V$_3$BC [P2$_1$/m] was studied in DFT (r2SCAN), where its volume equals 10.1 Å³/atom.

orthorhombic LiRhSiO₄ [#74] (start: r²SCAN) was studied in G0W0@r²SCAN, where its least direct gap by G0W0 from r2SCAN equals 3.84 eV and its excess of the least direct gap over the band gap by G0W0 from r2SCAN equals 0.00 eV.

Within DFT (r2SCAN), low-cristobalite aluminium phosphate is found to have a formation energy of -2.85 eV/atom. Experiment gives AlPO4 (phase not stated) a formation enthalpy of -1733.8 kJ/mol (single crystal, 298 K).

Within DFT (r2SCAN), Sm$_2$Zn$_5$As$_6$ [P3m1] is found to have a formation energy of -0.66 eV/atom.

Within DFT (r2SCAN), orthorhombic La$_2$CoO$_4$ is found to have a density of 6.90 g/cm³, an energy above competing phases of 26 meV/atom and a cohesive energy of 6.37 eV/atom.

PrSbTe [P4/nmm] was studied in DFT (r2SCAN), where its volume equals 30.8 Å³/atom.

KZnSb [P6$_3$/mmc] was studied in HSEsol, where its calculated least direct gap equals 1.33 eV, its density equals 4.09 g/cm³ and its energy above competing phases equals -101 meV/atom.

K$_2$LiAlAs$_2$ [Ibam] was studied in DFT (r2SCAN), where its calculated band gap equals 2.00 eV.

double perovskite Ba2ScNbO6 [Fm-3m] was studied in DFT-PBE, where its net magnetic moment equals 0.00 μB/atom.

Fe3Ir [P63/mmc] was studied in DFT-PBE, where its largest atomic moment equals 2.10 μB, its magnetisation equals 0.00 T, its size of the spin polarisation at Fermi level equals 0.0 % and its lead of parallel spins over the best other order equals -43 meV per magnetic atom.

BT8 silicon was studied in DFT-PBE, where its density equals 2.57 g/cm³, its energy above competing phases equals 163 meV/atom, its cohesive energy equals 4.39 eV/atom and its states at Fermi level equals 0.05 per eV per atom. Experimentally, Si (Fd-3m) has a cohesive energy of 450 kJ/mol (enthalpy of sublimation). Experimentally, Si (phase not stated) has a density of 2.33 g/cm³ (p+ diffused layer).

Pb$_2$MgF$_6$ [Fmm2] was studied in DFT (r2SCAN), where its formation energy equals -2.98 eV/atom.

Within r²SCAN, of the electrons alone, LiGe$_2$N$_3$ [Cmc2$_1$] is found to have a refractive index of 2.195 and a birefringence of 0.062.

MgO2 [Pa-3] was studied in PBE0, where its formation energy equals -1.74 eV/atom. In experiments on it, the formation enthalpy is -148.9 kcal/mol (298 K).

Within DFT (r2SCAN), Ba$_2$BeH$_6$ [P3m1] is found to have a density of 3.37 g/cm³ and a cohesive energy of 2.95 eV/atom.

Within DFT-PBE, Na$_2$Mn$_2$S$_3$ [P2$_1$/m] is found to have a formation energy of -0.87 eV/atom.

Hg$_6$O$_3$Br [P$\bar{1}$] was studied in r²SCAN+D4, where its formation energy equals -0.32 eV/atom.

CsIrO$_2$ [R$\bar{3}$m] was studied in hybrid DFT (HSE06), where its calculated least direct gap equals 3.39 eV.

Within r²SCAN+rVV10, zincblende beryllium polonide [F$\bar{4}$3m] is found to have a shear modulus of 35 GPa and a Young's modulus of 85 GPa.

Fe$_6$O$_7$F [Cm] was studied in r²SCAN+U, where its largest atomic moment equals 3.97 μB, its magnetisation equals 0.68 T and its lead of parallel spins over the best other order equals -137 meV per magnetic atom.

Within hybrid DFT (HSE06), Tl4BaSI4 [I4/mmm] is found to have a calculated band gap of 2.56 eV.

Within hybrid DFT (HSE06), Be$_3$ScN$_3$ [P6$_3$/mmc] is found to have a calculated band gap of 2.45 eV.

Within DFT (r2SCAN), CuVO4 [C2/c] is found to have a density of 3.31 g/cm³, an energy above competing phases of 129 meV/atom and a cohesive energy of 4.92 eV/atom.

Na2MnO4 [Fddd] was studied in r²SCAN+U, where its volume equals 13.5 Å³/atom.

Within DFT (r2SCAN), YGaAl [P$\bar{6}$m2] is found to have a shear modulus of 55.2 GPa and a Young's modulus of 133 GPa.

Within DFT (r2SCAN), Pt$_4$Sn$_6$As$_3$Te$_3$ [R3] is found to have a net magnetic moment of 0.00 μB/atom.

Within r²SCAN+U, Rb$_2$MnCl$_5$ [Cmc2$_1$] is found to have a density of 2.67 g/cm³ and an energy above competing phases of 8 meV/atom.

U$_4$Os$_7$Si$_6$ [Im$\bar{3}$m] was studied in DFT-PBE, where its formation energy equals -0.55 eV/atom.

hexagonal lanthanum oxysulfide was studied in DFT (r2SCAN), where its share of O p in the valence edge equals 17 %.

Within DFT (r2SCAN), Ni$_2$RhPtSi$_2$ [P$\bar{6}$2m] is found to have a bulk modulus of 231 GPa.

Within DFT-PBE, ScBC [P6$_3$/mmc] is found to have a shear modulus of 213.4 GPa and a Young's modulus of 486 GPa.

Within r²SCAN+rVV10, KTiF$_3$ [Pm$\bar{3}$m] is found to have a largest atomic moment of 1.33 μB, a magnetisation of 0.00 T and a lead of parallel spins over the best other order of -12.3 meV per magnetic atom.